| Compound | Space group | System | Theory | Result |
|---|---|---|---|---|
| Na8LiC3N15 | No. 221 | - | DFT-r2SCAN | static εr 8.7 |
| Ti2AlO4N | No. 63 | - | DFT-r2SCAN | atomic volume 10.9 A^3/atom |
| Ag3In2V3O12 | Ia-3d | temperature: 300 | Boltzmann equation in r²SCAN+U | average lattice thermal conductivity at 300 K from the Boltzmann transport equation with r2SCAN+U 1.10 W/m-K; lattice thermal conductivity along the least conductive direction at 300 K (BTE, r2SCAN+U) 1.10 W/m-K; ratio of maximum to minimum directional lattice thermal conductivity at 300 K from the Boltzmann transport equation with r2SCAN+U 1.00; r2SCAN+U average phonon linewidth-to-frequency ratio at 300 K 5.9 % |
| V5CN4 | No. 187 | - | DFT-PBEsol | heat of formation -1.14 eV atom⁻¹ |